Simulation summary

formula & symmetry & theory & remark & excess enthalpy over a mechanical mixture of C2/m PtTe5 and C2/m PdTe5 [meV atom⁻¹] \\
\hline
PdPtTe10 (palladium platinum telluride) & P-1 & PET-OMat-S (machine-learned potential) & doubtful & 0.346 \\